dreyerite (BiVO₄), (110) surface, 10.3 Å film by GGA-PBEsol => E_vac − E_VBM 7.65 eV
Al [Fm-3m], (110) surface, 9.9 Å film by r²SCAN => DOS near E_F (about ±0.2 eV) 0.476 states/eV per atom
CuAlH₄ (100) surface [#65], 5.9 Å film by PBE+D3(BJ) => E_vac − E_VBM 4.72 eV
Ru₂Al₃ [#139], Cd dopant on an Al site (next to 9 Al and 5 Ru), 1 in 27 by r²SCAN => energy of substitution 2.61 eV
Li₂TaNbO₆ (112̄0) surface [#148], 10.4 Å film by GGA-PBE (remark: doubtful: the cells may differ in a second way, such as a distortion that only some of them made, so their differences needn't come from the stated change) => electron affinity (EA) 3.59 eV
Ti₃MoN₂ [#44] by r²SCAN => DOS near E_F (about ±0.2 eV) 0.668 states/eV per atom
rock-salt InN [Fm-3m], (001) surface, 9.4 Å film by RPBE => surface formation energy 0.70 J m-2
L10 NiPt (110) surface, 3.8 Å film by WC (remark: doubtful: it includes the strain energy of another functional's geometry) => surface formation energy 2.59 J m-2
SnSi11 [P-4m2], Sb substituting for Sn, 1 in 4 by r²SCAN => lattice parameter along the a axis 3.911 angstrom, c-axis lattice parameter 16.58 angstrom, mean dopant–neighbour distance over the 4 closest atoms 2.578 angstrom, relative variation of the volume per atom -0.193 %
BaPt₂S₃ [#92], Sr dopant on a Ba site, 1 in 4 by GGA-PBEsol (remark: doubtful: it includes the strain energy of another functional's geometry) => energy of substitution 0.43 eV
AgFeAs (001) surface [#129], 6.0 Å film by GGA-PBEsol (remark: doubtful) => surface formation energy 0.87 J m-2
BaPd₂SbBi [#25], neutral Ba vacancy (next to 6 Bi, 9 Pd and 3 Sb), 30-atom cell, from the pure elements by PET-OMat-S (machine-learned potential) => formation enthalpy 3.19 eV
In₂GaAlN₄ (112̄0) surface [#156], 8.4 Å film by optB88-vdW => computed direct gap E_g,dir 0.732 eV
K₂PdC₂ [#164], neutral interstitial H atom, 30-atom cell by PBE0@PBE => computed energy gap between occupied and unoccupied states 1.652 eV, net μ_spin per cell 1 Bohr magnetons, maximum local spin moment 0.265 Bohr magnetons
TaMoS₂Se₂ [#187], P dopant on a S site, 1 in 8 by rev-vdW-DF2 => energy of substitution 2.11 eV
Ge-III (001) surface, 7.1 Å film, hydrogen-capped by HSE06@PBE => computed direct gap E_g,dir 2.082 eV
A15 Mo₃Ga [#223] by GGA-PBEsol => lattice parameter along the a axis 4.914 angstrom [observed: a = 4.945 Å (A15)]
α-GeSe by GGA-PBE (remark: doubtful: it includes the strain energy of another functional's geometry) => enthalpy of formation -0.23 eV atom⁻¹ [observed: formation enthalpy = -50.3 kJ/mol (298.15 K, fluorine combustion calorimetry)]
BiSb₃SeTe₅, P dopant on a Te site (site 1 of 5) in a sheet, 20% P by PBE+D4+SOC (remark: doubtful) => work function Φ 5.02 eV
BaSrOI₂ [#46] by PBE+D3 (remark: doubtful: it includes the strain energy of another functional's geometry) => enthalpy of formation -2.36 eV atom⁻¹
Ti₂NbN₃ (001) surface [#71], 18.2 Å film by GGA-PBEsol => surface formation energy 2.78 J m-2
AuGaTe₂ [#156] by LDA => lattice parameter along the a axis 4.392 angstrom, c-axis lattice parameter 7.056 angstrom
Rb4PdPtC4 [C2/m] by PET-MAD-S 1.6+D3(BJ) (machine-learned potential) => isotropic shear modulus μ (Hill approximation) 16.86 GPa, polycrystalline Young's modulus (Hill) 44.33 GPa, highest Γ-point phonon frequency of the simulation cell 1810 cm^-1, Poisson's ratio from the Hill-averaged bulk and shear moduli 0.315, polycrystalline longitudinal elastic wave velocity v_l 3.719 km/s, isotropic aggregate V_S 1.933 km/s
MnP-type NiSi, under -0.5% of biaxial strain in the (001) plane by WC => DOS near E_F (about ±0.4 eV) 0.273 states/eV per atom